First-principles data

crystal & symmetry & case & theory & remark & M$_{tot}$(with vacancy) − M$_{tot}$(pristine) [μ_B] \\
\hline
Ba7CaMn4Fe4O24 & R3m & neutral O vacancy & r2SCAN meta-GGA & - & 1.95 \\
ordered CdTe$_{0.25}$Se$_{0.25}$S$_{0.5}$ & I-42m, tetragonal & neutral $\mathrm{V_{Cd}}$ & r²SCAN+rVV10 & - & 0.00 \\
C$_{4}$GaV$_{8}$ & C2/m, monoclinic & neutral $\mathrm{v_{C}}$ & r2SCAN meta-GGA & - & 0.00 \\
Ag2Al2Te3S & C2 & neutral S vacancy & r2SCAN meta-GGA & - & 0.00 \\
GeIn$_{2}$MgN$_{4}$ & I-42m, tetragonal & neutral $\mathrm{V_{N}}$ & r2SCAN meta-GGA & unsure & 0.00 \\
Bi$_{3}$NbO$_{9}$Ti & P2$_{1}$, monoclinic & neutral $\mathrm{V_{O}}$ & r2SCAN meta-GGA & - & 0.00 \\
AgZn2O(BO3) & P21/c & neutral O vacancy & HSE06 hybrid DFT & - & 0.00 \\
ordered CdTe$_{0.5}$Se$_{0.25}$S$_{0.25}$ & I-4, tetragonal & neutral $\mathrm{V_{Cd}}$ & r²SCAN+rVV10 & - & 0.00 \\
FeO$_{6}$Sr$_{2}$U & P2$_{1}$/c, monoclinic & neutral $\mathrm{V_{O}}$ & r²SCAN+U & - & 4 \\
spinel Y2CdS4 & Fd-3m & neutral S vacancy & r2SCAN meta-GGA & - & 0.00 \\
Zn3InGaO6 & R3m & neutral O vacancy & r2SCAN meta-GGA & - & 0.00 \\
C$_{3}$GaNb$_{4}$ & P6$_{3}$/mmc, hexagonal & neutral $\mathrm{V_{Ga}}$ & r2SCAN meta-GGA & - & 0.00 \\
ordered Cd$_{0.5}$Zn$_{0.5}$S & P-4m2, tetragonal & neutral $\mathrm{V_{Zn}}$ & r²SCAN+rVV10 & - & 0.00 \\
pyrite-type PdSb$_{2}$ & - & neutral $\mathrm{V_{Sb}}$ & r2SCAN meta-GGA & - & 0.00 \\
Mg3HgTe4 & I-42m & neutral Te vacancy & r²SCAN+rVV10 & - & 0.00 \\
GeMnRu & P-62m, hexagonal & neutral $\mathrm{V_{Mn}}$ & r2SCAN meta-GGA & - & -5.07 \\
InSbSe & P-3m1, trigonal & neutral $\mathrm{V_{Se}}$ & r²SCAN+rVV10 & - & 0.00 \\
AlC$_{2}$Ti$_{3}$ MAX phase & - & neutral $\mathrm{V_{C}}$ & r2SCAN meta-GGA & - & 0.00 \\
ClH$_{2}$S$_{2}$Y & P2$_{1}$/m, monoclinic & neutral $\mathrm{V_{Y}}$ & r²SCAN+rVV10 & unsure & 0.00 \\
CoCu$_{2}$O$_{3}$ & Pmmn, orthorhombic & neutral $\mathrm{V_{O}}$ & r2SCAN meta-GGA & - & 0.00 \\
Na2CdSiO4 & Pc & neutral O vacancy & r2SCAN meta-GGA & - & 0.00 \\
Cu2Nb8O21 & C2/m & neutral O vacancy & r2SCAN meta-GGA & - & 0.00 \\
Ruddlesden–Popper NaNdO$_{4}$Ti & P-42$_{1}$m, tetragonal & neutral $\mathrm{V_{O}}$ & r2SCAN meta-GGA & 4f moments left out & 0.00 \\
PtTiZn$_{2}$ & Cmcm, orthorhombic & neutral $\mathrm{V_{Zn}}$ & r2SCAN meta-GGA & - & 0.00 \\
Nb$_{3}$S$_{4}$ & P6$_{3}$/m, hexagonal & neutral $\mathrm{V_{S}}$ & r2SCAN meta-GGA & - & 0.00 \\
AuGa$_{2}$Gd & Cmcm, orthorhombic & neutral $\mathrm{V_{Au}}$ & r2SCAN meta-GGA & - & 0.18 \\
clinopyroxene GeMgO$_{3}$ & C2/c, monoclinic & neutral $\mathrm{V_{O}}$ & HSE06 hybrid DFT & - & 0.00 \\
ordered Hg$_{0.25}$Zn$_{0.75}$Te & I-42m, tetragonal & neutral $\mathrm{V_{Te}}$ & r²SCAN+rVV10 & - & 0.00 \\
LiNbO3-type O$_{3}$SnZn & - & neutral $\mathrm{V_{O}}$ & HSE06 hybrid DFT & - & 0.00 \\
RbPtSi & Cmce & neutral Pt vacancy & r2SCAN meta-GGA & - & 0.00 \\
BiSbTe & Pnma, orthorhombic & neutral $\mathrm{V_{Te}}$ & r²SCAN+rVV10 & - & 0.00 \\
B1 PbSe & - & neutral $\mathrm{V_{Se}}$ & r2SCAN meta-GGA & - & 0.00 \\